DFT results

| Compound | Space group | Case | Theory | Result |
|---|---|---|---|---|
| monoclinic Hf4O | C2/c | Zr-for-Hf substitution (14-fold site), 1 in 24 | optB88-vdW | average DOS within approximately ±0.4 eV of the Fermi level 0.615 states/eV per atom |
| triclinic Mg9LaRh3 | P-1 | neutral Rh-site vacancy (next to 10 Mg), 26-atom cell | HSEsol | average DOS within approximately ±0.4 eV of the Fermi level 0.473 states/eV per atom |
| Ce5Fe2B6 | R-3m | - | DFT-HSE06 | average DOS within approximately ±0.4 eV of the Fermi level 0.554 states/eV per atom |
| 1T-vanadium disulfide | - | - | PBEsol+SOC | average DOS within approximately ±0.4 eV of the Fermi level 0.642 states/eV per atom; largest single-site spin moment (m_max) 0.493 Bohr magnetons; max. abs. orbital moment on a single atom 0.007 Bohr magnetons |
| cubic NbPdCu4 | F-43m | neutral Cu-site vacancy, 24-atom cell | HSEsol | average DOS within approximately ±0.4 eV of the Fermi level 0.374 states/eV per atom |
| triclinic Ti2WMoC3 | P1 | Hf-for-Ti substitution (site 2 of 2), 1 in 8 | BEEF-vdW | average DOS within approximately ±0.4 eV of the Fermi level 0.374 states/eV per atom |
| hexagonal MgCu2 | P63/mmc | Ag-for-Mg substitution, 1 in 12 | r²SCAN+rVV10 | average DOS within approximately ±0.4 eV of the Fermi level 0.357 states/eV per atom |
| hexagonal Nb3S4 | P63/m | - | DFT-HSE06 | average DOS within approximately ±0.4 eV of the Fermi level 0.310 states/eV per atom |
| hexagonal V3Zn3Al | P63/m | - | DFT-PBEsol | average DOS within approximately ±0.4 eV of the Fermi level 0.685 states/eV per atom |
| HfSi2 | C2/c | Ca substituting for Hf, 1 in 10 | MS-PBEl | average DOS within approximately ±0.4 eV of the Fermi level 0.193 states/eV per atom |
| tetragonal MgFe2Pd9 | P4/mmm | Ru-for-Fe substitution, 1 in 8 | DFT-r2SCAN | average DOS within approximately ±0.4 eV of the Fermi level 0.686 states/eV per atom; spin polarization near the Fermi level -29.40 %; largest single-site spin moment (m_max) 3.472 Bohr magnetons |
| orthorhombic Fe2HfSi2 | Pbcm | - | DFT-HSE06 | average DOS within approximately ±0.4 eV of the Fermi level 0.334 states/eV per atom; spin polarization near the Fermi level 11.42 %; largest single-site spin moment (m_max) 2.351 Bohr magnetons |